Simulation summary

* tetragonal YGeO (P4/nmm, tetragonal): r2SCAN formation energy from the elements -2.29 eV atom⁻¹
* Chevrel-phase PrMo<sub>6</sub>S<sub>8</sub>: r2SCAN formation energy from the elements -1.08 eV atom⁻¹
* HfZr2Se6 (P-3m1): r2SCAN formation energy from the elements -1.57 eV atom⁻¹
* tetragonal CuCd<sub>2</sub>GaTe<sub>4</sub> (I-4, tetragonal): r2SCAN+rVV10 formation energy from the elements -0.41 eV atom⁻¹
* tetragonal Er<sub>2</sub>Mg<sub>3</sub>Ru (P4/mmm, tetragonal): r2SCAN+rVV10 formation energy from the elements -0.26 eV atom⁻¹
* Y2Ga3Si (Pmm2): r2SCAN formation energy from the elements -0.76 eV atom⁻¹
* Cu2AlBSe4 (I-4): r2SCAN formation energy from the elements -0.46 eV atom⁻¹
* La3MnGaS7 (P63): r2SCAN formation energy from the elements -1.97 eV atom⁻¹
* TiV2O4 (Cmmm): HSE06 formation energy from the elements -2.80 eV atom⁻¹
* Ni16Sn15PO48 (R3): r2SCAN+U formation energy from the elements -1.60 eV atom⁻¹
* K2HfF6 (Fm-3m): r2SCAN formation energy from the elements -3.65 eV atom⁻¹
* Ba7YCu16O16 (I-42m): r2SCANh formation energy from the elements -1.52 eV atom⁻¹
* rhombohedral ZnGa<sub>9</sub>As<sub>9</sub>S (R3m, rhombohedral): r2SCAN+rVV10 formation energy from the elements -0.48 eV atom⁻¹
* tetragonal Cu<sub>8</sub>Si (I4/mmm, tetragonal): r2SCAN+rVV10 formation energy from the elements -0.03 eV atom⁻¹
* Fe3Al2Ge (C2/m): r2SCAN+rVV10 formation energy from the elements -0.08 eV atom⁻¹
* tetragonal TbTa<sub>2</sub>Os<sub>2</sub> (I4/mmm, tetragonal): PBEsol formation energy from the elements -0.24 eV atom⁻¹
* triclinic Ba<sub>2</sub>MoN<sub>3</sub> (P-1, triclinic): r2SCAN formation energy from the elements -1.04 eV atom⁻¹
* Sr5Ti2N6 (C2/c): r2SCAN formation energy from the elements -1.27 eV atom⁻¹
* tetragonal Ca<sub>26</sub>Mg(O<sub>2</sub>)<sub>27</sub> (I4/mmm, tetragonal): r2SCAN formation energy from the elements -2.05 eV atom⁻¹
* orthorhombic Ca<sub>2</sub>Ga<sub>2</sub>GeO<sub>7</sub> (Cmm2, orthorhombic): r2SCAN formation energy from the elements -2.46 eV atom⁻¹
* cubic ordered Cd<sub>0.75</sub>Zn<sub>0.25</sub>Te (P-43m, cubic): HSE06+D3 formation energy from the elements -0.48 eV atom⁻¹
* rhombohedral Sc<sub>4</sub>N<sub>3</sub> (R-3m, rhombohedral): r2SCAN formation energy from the elements -1.88 eV atom⁻¹
* Ba24MnSn7O40 (I-4): r2SCAN formation energy from the elements -2.57 eV atom⁻¹
* anti-Ruddlesden–Popper Ca<sub>4</sub>As<sub>2</sub>O: r2SCAN formation energy from the elements -1.95 eV atom⁻¹
* orthorhombic Cs<sub>7</sub>BaPd<sub>4</sub>I<sub>24</sub> (Fmm2, orthorhombic): HSEsol formation energy from the elements -0.96 eV atom⁻¹
* rhombohedral LuY<sub>7</sub>Mo<sub>8</sub>F<sub>48</sub> (R-3, rhombohedral): r2SCAN+U formation energy from the elements -3.59 eV atom⁻¹
* tetragonal TbCoSi (P4/nmm, tetragonal): r2SCAN formation energy from the elements -0.72 eV atom⁻¹
* tetragonal ordered Mg<sub>0.5</sub>Cd<sub>0.5</sub>GeP<sub>2</sub> (I-4, tetragonal): r2SCAN+rVV10 formation energy from the elements -0.28 eV atom⁻¹
* orthorhombic CaPb<sub>15</sub>Zr<sub>16</sub>O<sub>48</sub> (Imm2, orthorhombic): HSE06 formation energy from the elements -2.58 eV atom⁻¹
* monoclinic Sc<sub>2</sub>GeO<sub>5</sub> (C2/c, monoclinic): r2SCAN formation energy from the elements -3.06 eV atom⁻¹
* CaPd3Ga2 (P6/mmm): r2SCAN formation energy from the elements -0.81 eV atom⁻¹
* tetragonal BaMg<sub>4</sub>Ge<sub>2</sub> (P4<sub>2</sub>/mnm, tetragonal): PBEsol formation energy from the elements -0.36 eV atom⁻¹